Simulation summary

Task: estimate the r²SCAN result for PtRhCo8 (space group P4/m) (+2% biaxial strain in the (001) plane) (remark: doubtful).
Answer: energy relative to the unstrained cell 4.234 meV/atom

Task: estimate the r2SCAN+D3(BJ) result for trigonal ordered Ga$_{0.5}$Al$_{0.5}$Se$_{0.875}$S$_{0.125}$ (space group P3m1) (+4.5% (0001) biaxial strain, out-of-plane dimension fixed).
Answer: energy relative to the unstrained cell 36.62 meV/atom and mean in-plane stress, positive in tension 4.877 GPa

Task: estimate the r²SCAN result for CuNbO3 (space group C2/m) (+0.5% uniaxial strain along [001]).
Answer: energy relative to the unstrained cell 0.010 meV/atom and uniaxial stress, positive in tension 0.396 GPa

Task: estimate the DFT-LDA result for BrCl2Li2Rb (space group Immm, No. 71) (-0.8% strain applied along the [010] axis).
Answer: energy relative to the unstrained cell 0.172 meV/atom and uniaxial stress, positive in tension -0.271 GPa

Task: estimate the r²SCAN result for hexagonal Mn$_{5}$Si$_{3}$ (space group P6$_{3}$/mcm) (+1% (0001) biaxial strain, out-of-plane dimension fixed).
Answer: energy relative to the unstrained cell 3.937 meV/atom and mean in-plane stress, positive in tension 6.001 GPa

Task: estimate the SevenNet-l3i5 (machine-learned potential) result for monoclinic Ti$_{4}$Co$_{2}$AgIn$_{4}$ (space group P2/m) (under biaxial strain of -1.2% in the (001) plane).
Answer: energy relative to the unstrained cell 2.153 meV/atom and mean in-plane stress, positive in tension -1.607 GPa

Q: What does CHGNet 0.3.0 (machine-learned potential) give for orthorhombic CaAg$_{2}$ (space group Imma) (under biaxial strain of -2% in the (001) plane)?
A: The energy relative to the unstrained cell is 1.997 meV/atom and the mean in-plane stress, positive in tension is -0.710 GPa.

Task: estimate the r²SCAN result for tetragonal ordered In$_{0.5}$Ga$_{0.375}$Al$_{0.125}$As (space group P$\bar{4}$m2) (+3% [110] uniaxial strain, lateral dimensions fixed).
Answer: energy relative to the unstrained cell 6.738 meV/atom and uniaxial stress, positive in tension 2.825 GPa

Task: estimate the PET-OMat-S (machine-learned potential) result for tetragonal Np$_{2}$Te$_{5}$ (space group P4$_{2}$/nmc) (+1% [110] uniaxial strain).
Answer: energy relative to the unstrained cell 0.405 meV/atom and uniaxial stress, positive in tension 0.450 GPa

Q: What does PET-OMat-S (machine-learned potential) give for orthorhombic CoPt$_{3}$Ni$_{4}$ (space group Imm2) (under biaxial strain of +1% in the (100) plane)?
A: The energy relative to the unstrained cell is 1.911 meV/atom and the mean in-plane stress, positive in tension is 2.337 GPa.

Q: What does r2SCAN+D3(BJ)-ATM give for orthorhombic C$_{6}$H$_{5}$I$_{2}$N (space group P2$_{1}$2$_{1}$2$_{1}$) (under biaxial strain of -1% in the (010) plane)?
A: The energy relative to the unstrained cell is 0.133 meV/atom and the mean in-plane stress, positive in tension is -0.118 GPa.

Q: What does MACE-MPA-0 (machine-learned potential) give for cubic ordered K$_{0.5}$Rb$_{0.5}$UO$_{3}$ (space group Fm$\bar{3}$m) (+1% [111] uniaxial strain)?
A: The energy relative to the unstrained cell is 0.665 meV/atom and the uniaxial stress, positive in tension is 1.301 GPa.